Pd3Cu2In intermetallic in P-6m2 was studied in DFT-LDA, where its energy of formation equals 0.10 eV/atom.